Relaxed structures from a DFT study of (CH3)3CNH2 adsorbed on Ru(0001) precovered with 1.3 cod per nm²

They can include metastable forms and reference structures, such as a clean host or a free molecule. Learned potentials proposed many of the starting structures, and made any amorphous part.

A slab (C20H35NRu100), relaxed in rev-vdW-DF2 with the first 50 atoms held:
156
Lattice="13.5531 0 0 -6.7765 11.7373 0 0 0 25" pbc="T T F"
Ru 0 1.565 6
Ru 2.711 1.565 6
Ru 5.421 1.565 6
Ru 8.132 1.565 6
Ru 10.842 1.565 6
Ru -1.355 3.912 6
Ru 1.355 3.912 6
Ru 4.066 3.912 6
Ru 6.777 3.912 6
Ru 9.487 3.912 6
Ru -2.711 6.26 6
Ru 0 6.26 6
Ru 2.711 6.26 6
Ru 5.421 6.26 6
Ru 8.132 6.26 6
Ru -4.066 8.607 6
Ru -1.355 8.607 6
Ru 1.355 8.607 6
Ru 4.066 8.607 6
Ru 6.776 8.607 6
Ru -5.421 10.955 6
Ru -2.711 10.955 6
Ru 0 10.955 6
Ru 2.711 10.955 6
Ru 5.421 10.955 6
Ru 1.355 0.782 8.138
Ru 4.066 0.782 8.138
Ru 6.777 0.782 8.138
Ru 9.487 0.782 8.138
Ru 12.198 0.782 8.138
Ru 0 3.13 8.138
Ru 2.711 3.13 8.138
Ru 5.421 3.13 8.138
Ru 8.132 3.13 8.138
Ru 10.843 3.13 8.138
Ru -1.355 5.477 8.138
Ru 1.355 5.477 8.138
Ru 4.066 5.477 8.138
Ru 6.777 5.477 8.138
Ru 9.487 5.477 8.138
Ru -2.711 7.825 8.138
Ru 0 7.825 8.138
Ru 2.711 7.825 8.138
Ru 5.421 7.825 8.138
Ru 8.132 7.825 8.138
Ru -4.066 10.172 8.138
Ru -1.355 10.172 8.138
Ru 1.355 10.172 8.138
Ru 4.066 10.172 8.138
Ru 6.777 10.172 8.138
Ru -0.003 1.56 10.269
Ru 2.701 1.56 10.269
Ru 5.434 1.569 10.268
Ru 8.129 1.566 10.269
Ru 10.84 1.573 10.261
Ru -1.357 3.91 10.265
Ru 1.359 3.918 10.266
Ru 4.066 3.899 10.256
Ru 6.773 3.918 10.278
Ru 9.486 3.907 10.28
Ru 8.127 6.243 10.257
Ru -2.715 6.26 10.263
Ru 0.013 6.258 10.267
Ru 2.71 6.28 10.258
Ru 5.426 6.264 10.262
Ru -4.065 8.623 10.273
Ru -1.364 8.606 10.278
Ru 1.374 8.596 10.26
Ru 4.048 8.586 10.27
Ru 6.784 8.618 10.281
Ru -5.405 10.941 10.273
Ru -2.727 10.94 10.269
Ru 2.716 10.944 10.275
Ru -0.004 10.957 10.273
Ru 5.417 10.954 10.277
Ru 1.32 0.847 12.327
Ru 6.807 0.776 12.316
Ru 9.512 0.78 12.312
Ru 12.171 0.792 12.335
Ru 0.015 3.129 12.331
Ru 2.696 3.127 12.313
Ru 5.39 3.132 12.316
Ru 10.879 3.135 12.324
Ru 1.313 5.427 12.324
Ru 4.076 5.442 12.35
Ru -1.367 5.471 12.323
Ru 6.802 5.49 12.311
Ru 9.507 5.473 12.318
Ru -2.665 7.762 12.325
Ru 1.378 10.205 12.348
Ru 4.095 10.238 12.323
Ru 4.041 0.822 12.357
Ru 8.112 3.119 12.416
Ru -0.003 7.772 12.36
Ru 5.427 7.821 12.354
Ru 8.132 7.79 12.358
Ru -1.369 10.157 12.361
Ru 6.772 10.218 12.371
Ru 2.723 7.831 12.829
Ru -4.058 10.168 12.829
H 4.294 0.759 14.183
H 4.271 5.522 14.188
H 5.36 7.519 14.247
H 7.943 7.891 14.209
H 0.015 8.107 14.226
H 6.831 9.893 14.249
H 1.139 10.108 14.185
H -1.388 10.486 14.218
C 3.516 6.416 14.323
C -4.87 8.792 14.341
C 1.875 9.202 14.333
C -3.235 11.593 14.323
C 4.226 7.679 14.414
C 1.153 7.945 14.392
C -5.586 10.054 14.411
C -2.529 10.329 14.398
N 8.361 3.235 14.649
H 9.295 2.807 14.741
H 8.515 4.25 14.745
H 6.818 0.975 14.772
H 5.607 3.182 14.8
H 2.045 5.008 14.935
H 2.085 1.259 14.973
H -3.386 7.407 14.97
H 3.332 10.596 14.997
C 2.51 0.309 15.343
C 2.469 5.953 15.323
C -3.826 8.346 15.353
C 2.898 9.648 15.366
C 1.333 6.963 15.547
C 4.027 8.632 15.59
C -2.711 9.376 15.578
C -5.402 11.035 15.565
H 8.315 0.743 15.712
C 7.339 1.255 15.709
C 6.15 3.467 15.721
H 6.262 4.564 15.715
H 0.389 6.413 15.688
H -6.345 11.585 15.71
C 7.505 2.77 15.793
H -1.762 8.846 15.762
H 4.968 9.175 15.775
H 3.014 0.548 16.302
H 2.96 5.697 16.285
H -4.32 8.088 16.313
H 2.389 9.885 16.323
H 1.503 7.543 16.472
H 3.834 8.028 16.494
H -2.91 9.977 16.482
H -5.23 10.453 16.489
H 6.743 0.888 16.559
H 5.528 3.181 16.585
C 8.224 3.148 17.097
H 9.214 2.669 17.152
H 8.364 4.239 17.164
H 7.639 2.826 17.971

A slab (C20H35NRu100), relaxed in rev-vdW-DF2 with the first 50 atoms held:
156
Lattice="13.5531 0 0 -6.7765 11.7373 0 0 0 25" pbc="T T F"
Ru 0 1.565 6
Ru 2.711 1.565 6
Ru 5.421 1.565 6
Ru 8.132 1.565 6
Ru 10.842 1.565 6
Ru -1.355 3.912 6
Ru 1.355 3.912 6
Ru 4.066 3.912 6
Ru 6.777 3.912 6
Ru 9.487 3.912 6
Ru -2.711 6.26 6
Ru 0 6.26 6
Ru 2.711 6.26 6
Ru 5.421 6.26 6
Ru 8.132 6.26 6
Ru -4.066 8.607 6
Ru -1.355 8.607 6
Ru 1.355 8.607 6
Ru 4.066 8.607 6
Ru 6.776 8.607 6
Ru -5.421 10.955 6
Ru -2.711 10.955 6
Ru 0 10.955 6
Ru 2.711 10.955 6
Ru 5.421 10.955 6
Ru 1.355 0.782 8.138
Ru 4.066 0.782 8.138
Ru 6.777 0.782 8.138
Ru 9.487 0.782 8.138
Ru 12.198 0.782 8.138
Ru 0 3.13 8.138
Ru 2.711 3.13 8.138
Ru 5.421 3.13 8.138
Ru 8.132 3.13 8.138
Ru 10.843 3.13 8.138
Ru -1.355 5.477 8.138
Ru 1.355 5.477 8.138
Ru 4.066 5.477 8.138
Ru 6.777 5.477 8.138
Ru 9.487 5.477 8.138
Ru -2.711 7.825 8.138
Ru 0 7.825 8.138
Ru 2.711 7.825 8.138
Ru 5.421 7.825 8.138
Ru 8.132 7.825 8.138
Ru -4.066 10.172 8.138
Ru -1.355 10.172 8.138
Ru 1.355 10.172 8.138
Ru 4.066 10.172 8.138
Ru 6.777 10.172 8.138
Ru 6.784 3.921 10.246
Ru 0.006 1.56 10.278
Ru 2.707 1.561 10.276
Ru 5.419 1.571 10.29
Ru 8.132 1.555 10.262
Ru 10.842 1.568 10.278
Ru -1.362 3.916 10.265
Ru 1.359 3.911 10.267
Ru 4.073 3.915 10.276
Ru 9.483 3.925 10.254
Ru -2.727 6.254 10.275
Ru -0.002 6.254 10.278
Ru 2.708 6.281 10.28
Ru 5.433 6.261 10.277
Ru 8.123 6.253 10.277
Ru -4.064 8.613 10.276
Ru -1.367 8.607 10.287
Ru 1.357 8.605 10.278
Ru 4.055 8.612 10.253
Ru 6.768 8.611 10.284
Ru 2.705 10.949 10.258
Ru -5.424 10.958 10.273
Ru -2.715 10.959 10.285
Ru 0.01 10.953 10.285
Ru 5.429 10.963 10.269
Ru 4.09 0.799 12.33
Ru 6.745 0.808 12.321
Ru 9.511 0.797 12.312
Ru 12.176 0.807 12.326
Ru 8.149 3.11 12.326
Ru 10.858 3.107 12.316
Ru -0.018 3.155 12.317
Ru 2.727 3.157 12.318
Ru 1.364 5.426 12.335
Ru -1.312 5.451 12.322
Ru 4.035 5.451 12.309
Ru -2.724 7.826 12.344
Ru -0.019 7.791 12.325
Ru 5.4 7.855 12.329
Ru 8.104 7.86 12.326
Ru -4.058 10.184 12.325
Ru 4.076 10.201 12.332
Ru 6.775 10.181 12.319
Ru 1.359 0.777 12.424
Ru 5.418 3.134 12.353
Ru -1.373 10.204 12.352
Ru 6.759 5.497 12.488
Ru 9.527 5.506 12.472
Ru 2.686 7.816 12.479
Ru 1.31 10.194 12.464
H 8.333 2.725 14.217
H -0.336 7.562 14.252
H 8.053 8.183 14.285
C 0.269 9.701 14.333
H 4.298 10.47 14.276
H 5.863 3.654 14.4
C 6.77 4.321 14.355
C 9.623 6.617 14.353
H -3.022 7.291 14.384
H 4.692 7.902 14.388
C 3.659 8.344 14.364
H -0.764 10.165 14.368
N 1.397 1.116 14.644
C 9.984 5.237 14.578
C 6.426 5.692 14.633
C 2.639 7.359 14.614
C 1.288 10.694 14.575
H 0.558 1.706 14.744
H 2.197 1.764 14.707
H -2.482 5.087 14.68
H 3.033 6.34 14.737
H 0.872 11.71 14.687
H 5.346 5.824 14.79
H -4.057 10.44 14.794
H 6.962 10.421 14.847
C 7.959 3.56 14.912
C 0.194 8.31 14.937
C 8.451 7.359 14.968
C 3.732 9.742 14.952
C 9.217 4.253 15.448
C 7.223 6.633 15.523
C 1.418 7.577 15.493
C 2.504 10.501 15.466
H -3.148 11.705 15.647
H 7.563 2.915 15.725
H 9.919 3.431 15.677
H -0.565 8.357 15.748
C -4.046 11.069 15.704
H 2.877 11.511 15.713
C 1.459 0.166 15.806
H 1.049 6.575 15.771
H 6.532 7.437 15.835
H 8.864 7.987 15.784
H 4.456 9.69 15.792
C 6.995 11.017 15.78
H 6.075 11.623 15.821
H 8.989 4.725 16.421
H 1.732 8.051 16.44
H 2.181 10.063 16.429
H 7.496 6.11 16.457
H 7.001 10.326 16.638
H -3.954 10.407 16.581
C 1.48 1.005 17.093
H 2.363 1.663 17.116
H 0.578 1.633 17.166
H 1.516 0.354 17.979

A slab (C20H35NRu100), relaxed in rev-vdW-DF2 with the first 50 atoms held:
156
Lattice="13.5531 0 0 -6.7765 11.7373 0 0 0 25" pbc="T T F"
Ru 0 1.565 6
Ru 2.711 1.565 6
Ru 5.421 1.565 6
Ru 8.132 1.565 6
Ru 10.842 1.565 6
Ru -1.355 3.912 6
Ru 1.355 3.912 6
Ru 4.066 3.912 6
Ru 6.777 3.912 6
Ru 9.487 3.912 6
Ru -2.711 6.26 6
Ru 0 6.26 6
Ru 2.711 6.26 6
Ru 5.421 6.26 6
Ru 8.132 6.26 6
Ru -4.066 8.607 6
Ru -1.355 8.607 6
Ru 1.355 8.607 6
Ru 4.066 8.607 6
Ru 6.776 8.607 6
Ru -5.421 10.955 6
Ru -2.711 10.955 6
Ru 0 10.955 6
Ru 2.711 10.955 6
Ru 5.421 10.955 6
Ru 1.355 0.782 8.138
Ru 4.066 0.782 8.138
Ru 6.777 0.782 8.138
Ru 9.487 0.782 8.138
Ru 12.198 0.782 8.138
Ru 0 3.13 8.138
Ru 2.711 3.13 8.138
Ru 5.421 3.13 8.138
Ru 8.132 3.13 8.138
Ru 10.843 3.13 8.138
Ru -1.355 5.477 8.138
Ru 1.355 5.477 8.138
Ru 4.066 5.477 8.138
Ru 6.777 5.477 8.138
Ru 9.487 5.477 8.138
Ru -2.711 7.825 8.138
Ru 0 7.825 8.138
Ru 2.711 7.825 8.138
Ru 5.421 7.825 8.138
Ru 8.132 7.825 8.138
Ru -4.066 10.172 8.138
Ru -1.355 10.172 8.138
Ru 1.355 10.172 8.138
Ru 4.066 10.172 8.138
Ru 6.777 10.172 8.138
Ru 9.499 3.916 10.24
Ru 0.011 1.57 10.284
Ru 2.721 1.56 10.279
Ru 5.413 1.561 10.281
Ru 8.116 1.576 10.278
Ru 10.845 1.559 10.277
Ru -1.359 3.924 10.253
Ru 1.348 3.921 10.274
Ru 4.07 3.913 10.261
Ru 6.789 3.922 10.281
Ru -2.716 6.257 10.278
Ru -0.012 6.253 10.269
Ru 2.711 6.264 10.278
Ru 5.425 6.256 10.262
Ru 8.151 6.255 10.265
Ru -4.067 8.611 10.272
Ru -1.352 8.615 10.269
Ru 1.361 8.613 10.294
Ru 4.061 8.624 10.266
Ru 6.776 8.612 10.274
Ru 5.397 10.946 10.273
Ru -5.419 10.964 10.267
Ru -2.708 10.959 10.267
Ru -0.002 10.963 10.266
Ru 2.734 10.95 10.267
Ru 1.349 0.801 12.329
Ru 6.774 0.802 12.326
Ru 0.02 3.115 12.316
Ru 8.124 3.125 12.333
Ru 10.866 3.135 12.312
Ru 2.694 3.166 12.318
Ru 5.442 3.163 12.323
Ru 4.075 5.42 12.336
Ru 1.412 5.475 12.326
Ru 6.739 5.499 12.319
Ru 0.01 7.829 12.338
Ru 8.131 7.839 12.309
Ru -2.727 7.865 12.325
Ru -4.099 10.172 12.322
Ru -1.314 10.191 12.319
Ru 1.294 10.18 12.325
Ru 6.85 10.172 12.325
Ru 4.071 0.77 12.421
Ru 9.453 0.776 12.35
Ru 12.242 0.775 12.365
Ru 2.676 7.839 12.38
Ru 5.476 7.827 12.357
Ru -1.317 5.499 12.472
Ru 9.476 5.49 12.486
Ru 4.079 10.173 12.837
H 9.621 0.882 14.205
H 10.995 2.817 14.241
H 3.006 7.643 14.226
H 5.281 7.619 14.177
H -2.769 8.251 14.238
H 11.937 0.83 14.271
C -1.23 6.648 14.345
C 4.87 8.724 14.319
C 3.261 11.533 14.342
H 8.524 3.733 14.424
C 9.433 4.39 14.387
H -0.312 7.306 14.376
C 3.421 8.724 14.386
C 4.71 11.522 14.437
N 3.986 1.109 14.646
C -0.894 5.268 14.594
C 9.104 5.771 14.621
H 3.117 1.664 14.693
H 4.752 1.792 14.749
H 0.189 5.102 14.7
H 8.024 5.936 14.745
H -3.821 10.31 14.79
C -2.398 7.417 14.93
H -1.285 10.589 14.904
H 1.314 10.911 14.9
C 10.616 3.628 14.952
H 6.806 9.302 14.97
C 2.332 10.837 15.323
C 5.772 9.382 15.352
C -1.681 4.321 15.487
C -3.651 6.734 15.485
C 2.669 9.357 15.553
C 5.437 10.858 15.603
H -4.883 11.45 15.646
H -4.335 7.562 15.743
H -1.982 8.056 15.737
H 1.733 8.798 15.716
C -3.917 10.924 15.705
C 4.019 0.171 15.819
H 10.221 2.981 15.765
H -0.991 3.501 15.755
C -1.418 11.181 15.828
H 6.368 11.413 15.798
H 6.194 0.16 15.883
H 5.742 8.804 16.299
H 2.31 11.39 16.285
H -1.921 4.828 16.439
H -3.406 6.245 16.446
H 3.272 9.23 16.469
H 4.814 10.969 16.508
H -3.933 10.25 16.577
H -1.356 10.505 16.695
C 3.867 1.014 17.095
H 2.911 1.562 17.09
H 4.685 1.747 17.179
H 3.889 0.372 17.988
